Mg4CaGe2 (P42/mnm, no. 136); r²SCAN; Fermi-level DOS projected onto Ca 3d orbitals (per eV per Ca atom) 0.44; Fermi-level DOS projected onto Ge 4s orbitals (per eV per Ge atom) 0.030; Fermi-level DOS projected onto Ge 4p orbitals (per eV per Ge atom) 0.25
PtIrWV (Pmmm, no. 47); r²SCAN; electronic DOS at the Fermi energy 0.49 per eV per atom
CrLiP2O7 (P21, no. 4); r2SCAN+U shifted to the HSE06 gap; zero-frequency electronic refractive index 1.67; optical permittivity ε_opt 2.78; refractive index at a wavelength of 589 nm 1.68; zero-frequency electronic birefringence Δn(0) 0.031; birefringence Δn at 589 nm 0.035; Abbe number Vd 52
Ga8Rh3Ho3 (Immm, no. 71); r²SCAN (remark: metallic, and in good metals electrons carry most of the heat); ratio of bulk to shear moduli (K/G) 1.95; longitudinal wave speed cL 4.43 km s⁻¹; speed of sound (transverse waves) 2.45 km s⁻¹; Debye sound velocity vD 2.73 km s⁻¹; Debye characteristic temperature 312 K; minimum phonon thermal conductivity 0.77 W/m-K
Ag4MgSr2Ge3 (P-4m2, no. 115); r²SCAN; main component Vzz of the EFG tensor at Sr 2.65 ×10²¹ V/m²; EFG asymmetry parameter η at the Sr site 0.27; magnitude of e²qQ/h at the Sr site 19.5 MHz; highest Sr NQR frequency 3.24 MHz; main component Vzz of the EFG tensor at Mg 0.59 ×10²¹ V/m²; EFG asymmetry parameter η at the Mg site 0.00
Zn2Au4Mg2Ba3 (P-3m1, no. 164); r²SCAN; K0 42 GPa
C15H16N2O4S (P-1, no. 2); r2SCAN + SOC; SOC-induced valence-band spin splitting 0.00 meV; linear-in-k valence-band spin-splitting parameter 0.00 eV Å; conduction band spin-splitting energy 0.00 meV; CB spin-splitting coefficient α 0.00 eV Å
BeBiCsCl6 (P3, no. 143); r2SCAN+rVV10 shifted to the HSE06 gap; ordinary refractive index at 589 nm 1.84; refractive index nc at 589 nm 1.78
MnMgLaSi2 (I-4m2, no. 119); r²SCAN; Im ε_inter at ħω = 3 eV 14; Im ε_inter at ħω = 5 eV 9.0
C17H13N3O (P-1, no. 2); r2SCAN+rVV10; 2p-projected electron count per N site in the occupied bands 3.3; centroid of the occupied N 2p PDOS (E_VBM = 0) -4.69 eV
SnAg2CaBr6 (R-3, no. 148); r2SCAN+rVV10 shifted to the HSE06 gap; zero-frequency electronic refractive index 2.11; optical permittivity ε_opt 4.43; refractive index at a wavelength of 589 nm 2.20; zero-frequency electronic birefringence Δn(0) 0.034; birefringence Δn at 589 nm 0.040; Abbe number Vd 15
Tl3CoCl6 (Cmc21); r2SCAN+U+rVV10; ΔEf -0.97 eV per atom